| Compound | Symmetry | Case | Method | Surface formation energy [J/m²] |
|---|---|---|---|---|
| HgIn4P4S | R3m | (11-20) surface, 4.2 Å film | PET-MAD-S 1.6 (machine-learned potential) | 0.47 |
| PdNi5 (10-10) | P-3m1, #164 | t_film = 6.6 Å | DFT-PBEsol | 2.33 |